compound & symmetry & method & result \\
\hline
CaTa3S6 & P63/mcm & r²SCAN & unscreened plasma energy of the conduction electrons 2.25 eV; minimum unscreened plasma energy over polarizations 1.01 eV; energy of the lowest-lying plasmon 0.87 eV; above-plasmon transparency window width 1.11 eV; solar-weighted absorptance of an optically thick sample 71 %; light transmittance τ_v of a 10 nm layer 55 % \\
η-Ti₄Zn₂N & - & r²SCAN & unscreened plasma energy of the conduction electrons 1.57 eV; energy of the lowest-lying plasmon 15.39 eV; solar-weighted absorptance of an optically thick sample 44 %; light transmittance τ_v of a 10 nm layer 21 %; average interband ε₂ between 800 and 2500 nm 39 \\
ZrCo₄Au & F4̄3m, cubic & r²SCAN & unscreened plasma energy of the conduction electrons 3.73 eV; −ε_1/ε_2 at 633 nm 0.09; solar-weighted absorptance of an optically thick sample 38 %; light transmittance τ_v of a 10 nm layer 22 %; average interband ε₂ between 800 and 2500 nm 50 \\
BaBi₂As₂ & R3̄m, rhombohedral & r2SCAN+rVV10 & unscreened plasma energy of the conduction electrons 3.94 eV; minimum unscreened plasma energy over polarizations 1.52 eV; energy of the lowest-lying plasmon 12.14 eV; solar-weighted absorptance of an optically thick sample 50 %; light transmittance τ_v of a 10 nm layer 29 %; width of the photon-energy range with hyperbolic dispersion 0.07 eV \\
YMg₁₁Ni & C2/m, monoclinic & r²SCAN & unscreened plasma energy of the conduction electrons 4.44 eV; minimum unscreened plasma energy over polarizations 4.29 eV; energy of the lowest-lying plasmon 11.24 eV; −ε_1/ε_2 at 633 nm 0.66; solar-weighted absorptance of an optically thick sample 26 %; light transmittance τ_v of a 10 nm layer 19 % \\
RuIr₅B₄ & C2/m, monoclinic & r²SCAN & unscreened plasma energy of the conduction electrons 6.87 eV; minimum unscreened plasma energy over polarizations 6.13 eV; −ε_1/ε_2 at 633 nm 0.21; solar-weighted absorptance of an optically thick sample 37 %; light transmittance τ_v of a 10 nm layer 30 %; width of the photon-energy range with hyperbolic dispersion 0.00 eV \\
Sc₃PS₂ & Immm, orthorhombic & r²SCAN & unscreened plasma energy of the conduction electrons 5.16 eV; minimum unscreened plasma energy over polarizations 4.37 eV; energy of the lowest-lying plasmon 1.96 eV; above-plasmon transparency window width 0.00 eV; solar-weighted absorptance of an optically thick sample 46 %; light transmittance τ_v of a 10 nm layer 76 % \\
ZnC & P3̄m1, trigonal & r2SCAN+rVV10 & unscreened plasma energy of the conduction electrons 6.00 eV; minimum unscreened plasma energy over polarizations 1.49 eV; energy of the lowest-lying plasmon 8.69 eV; interband absorption edge 0.33 eV; −ε_1/ε_2 at 633 nm 0.09; solar-weighted absorptance of an optically thick sample 48 % \\
ordered YAuGe₀.₅Si₀.₅ & P3m1, trigonal & r²SCAN & unscreened plasma energy of the conduction electrons 2.11 eV; minimum unscreened plasma energy over polarizations 1.57 eV; energy of the lowest-lying plasmon 14.46 eV; −ε_1/ε_2 at 633 nm 0.04; solar-weighted absorptance of an optically thick sample 45 %; light transmittance τ_v of a 10 nm layer 20 % \\
Y₃Ga₂Si₃ & Cmcm, orthorhombic & r²SCAN & unscreened plasma energy of the conduction electrons 2.71 eV; minimum unscreened plasma energy over polarizations 2.45 eV; energy of the lowest-lying plasmon 15.09 eV; solar-weighted absorptance of an optically thick sample 44 %; light transmittance τ_v of a 10 nm layer 25 %; width of the photon-energy range with hyperbolic dispersion 0.00 eV \\
Sc₅Ru₆Sn & Cmmm, orthorhombic & r²SCAN & unscreened plasma energy of the conduction electrons 4.89 eV; minimum unscreened plasma energy over polarizations 4.66 eV; energy of the lowest-lying plasmon 12.24 eV; solar-weighted absorptance of an optically thick sample 43 %; light transmittance τ_v of a 10 nm layer 33 %; width of the photon-energy range with hyperbolic dispersion 0.00 eV \\
La₈AsTe₄S₃ & R3̄m, rhombohedral & r2SCAN+rVV10 & unscreened plasma energy of the conduction electrons 2.40 eV; minimum unscreened plasma energy over polarizations 1.60 eV; energy of the lowest-lying plasmon 1.90 eV; above-plasmon transparency window width 0.00 eV; solar-weighted absorptance of an optically thick sample 54 %; light transmittance τ_v of a 10 nm layer 73 % \\
Ca₃Ni₇Sn₂ & R3̄m, rhombohedral & r²SCAN & unscreened plasma energy of the conduction electrons 3.18 eV; minimum unscreened plasma energy over polarizations 1.97 eV; energy of the lowest-lying plasmon 12.32 eV; −ε_1/ε_2 at 633 nm 0.43; solar-weighted absorptance of an optically thick sample 40 %; light transmittance τ_v of a 10 nm layer 35 % \\
K2PaTeO6 & P4mm & r²SCAN & unscreened plasma energy of the conduction electrons 1.83 eV; minimum unscreened plasma energy over polarizations 1.13 eV; energy of the lowest-lying plasmon 1.31 eV; interband absorption edge 3.60 eV; above-plasmon transparency window width 2.62 eV; solar-weighted absorptance of an optically thick sample 81 % \\
MoSi2-type Zr₂Pd & I4/mmm, tetragonal & r²SCAN & unscreened plasma energy of the conduction electrons 4.57 eV; minimum unscreened plasma energy over polarizations 4.31 eV; energy of the lowest-lying plasmon 12.82 eV; −ε_1/ε_2 at 633 nm 0.25; solar-weighted absorptance of an optically thick sample 38 %; light transmittance τ_v of a 10 nm layer 18 % \\
Nb₂RuB₂ & P4/mnc, tetragonal & r²SCAN & unscreened plasma energy of the conduction electrons 3.10 eV; solar-weighted absorptance of an optically thick sample 42 %; light transmittance τ_v of a 10 nm layer 19 %; average interband ε₂ between 800 and 2500 nm 44 \\
Y₄AuPSe₂ & P2/m, monoclinic & r²SCAN & unscreened plasma energy of the conduction electrons 2.71 eV; minimum unscreened plasma energy over polarizations 2.40 eV; energy of the lowest-lying plasmon 15.73 eV; solar-weighted absorptance of an optically thick sample 57 %; light transmittance τ_v of a 10 nm layer 57 %; width of the photon-energy range with hyperbolic dispersion 0.00 eV \\
L12 MnPd₃ & - & r²SCAN & unscreened plasma energy of the conduction electrons 4.22 eV; energy of the lowest-lying plasmon 8.34 eV; −ε_1/ε_2 at 633 nm 0.17; solar-weighted absorptance of an optically thick sample 34 %; light transmittance τ_v of a 10 nm layer 19 %; average interband ε₂ between 800 and 2500 nm 49 \\
Ti₄O₃N & Pm3̄m, cubic & r²SCAN & unscreened plasma energy of the conduction electrons 6.51 eV; energy of the lowest-lying plasmon 4.22 eV; above-plasmon transparency window width 0.72 eV; −ε_1/ε_2 at 633 nm 1.9; solar-weighted absorptance of an optically thick sample 17 %; light transmittance τ_v of a 10 nm layer 40 % \\
Zr5Si3 & I4/mcm & r²SCAN & unscreened plasma energy of the conduction electrons 2.65 eV; minimum unscreened plasma energy over polarizations 1.91 eV; energy of the lowest-lying plasmon 17.47 eV; solar-weighted absorptance of an optically thick sample 46 %; light transmittance τ_v of a 10 nm layer 30 %; width of the photon-energy range with hyperbolic dispersion 0.00 eV \\
MgPt2Al2 & Pmmn & r²SCAN & unscreened plasma energy of the conduction electrons 5.86 eV; minimum unscreened plasma energy over polarizations 5.19 eV; energy of the lowest-lying plasmon 17.93 eV; −ε_1/ε_2 at 633 nm 1.1; solar-weighted absorptance of an optically thick sample 29 %; light transmittance τ_v of a 10 nm layer 40 % \\
Hf₂MoAl₃ & R3̄m, rhombohedral & r²SCAN & unscreened plasma energy of the conduction electrons 3.85 eV; minimum unscreened plasma energy over polarizations 3.32 eV; energy of the lowest-lying plasmon 17.83 eV; −ε_1/ε_2 at 633 nm 0.01; solar-weighted absorptance of an optically thick sample 43 %; light transmittance τ_v of a 10 nm layer 27 % \\
YPt₄In₆ & I4̄2m, tetragonal & r²SCAN & unscreened plasma energy of the conduction electrons 2.90 eV; minimum unscreened plasma energy over polarizations 2.54 eV; energy of the lowest-lying plasmon 11.94 eV; solar-weighted absorptance of an optically thick sample 49 %; light transmittance τ_v of a 10 nm layer 16 %; width of the photon-energy range with hyperbolic dispersion 0.00 eV \\
Y₃Ni₂Ga₄ & C2/m, monoclinic & r²SCAN & unscreened plasma energy of the conduction electrons 2.99 eV; minimum unscreened plasma energy over polarizations 2.55 eV; energy of the lowest-lying plasmon 14.08 eV; −ε_1/ε_2 at 633 nm 0.25; solar-weighted absorptance of an optically thick sample 42 %; light transmittance τ_v of a 10 nm layer 32 % \\